Calculated properties

Compound; Symmetry; Method; Remark; Heat of formation [eV/atom]
CaPbAl4Te8; P422; revPBE; doubtful: it includes the strain energy of another functional's geometry; -0.65